1. Ta2VN5 in No. 12: r²SCAN ΔH_f -1.1 eV atom⁻¹
2. BaMgSn2Se6 in No. 140: r²SCAN ΔH_f -1.0 eV atom⁻¹
3. LiMnNiSn in No. 216: r²SCAN ΔH_f -0.3 eV atom⁻¹
4. Mg2InO4 in No. 8: r²SCAN ΔH_f -2.3 eV atom⁻¹
5. ZrNbAl in P63/mmc: r²SCAN ΔH_f -0.3 eV atom⁻¹
6. TiGeRuO6 in No. 14: r²SCAN ΔH_f -2.1 eV atom⁻¹
7. ScGaO in No. 2: r²SCAN ΔH_f -2.3 eV atom⁻¹
8. Sn2VO3(BO3) in No. 4: r2SCAN+rVV10 ΔH_f -2.1 eV atom⁻¹
9. Ca3WInAs5 in P63/m: r²SCAN ΔH_f -0.7 eV atom⁻¹
10. MgOs2O6 in No. 12: r²SCAN ΔH_f -1.5 eV atom⁻¹
11. RuCu in No. 10: r²SCAN ΔH_f 0.0 eV atom⁻¹
12. Pb2ZrO5 in No. 14: r2SCAN+rVV10 ΔH_f -2.1 eV atom⁻¹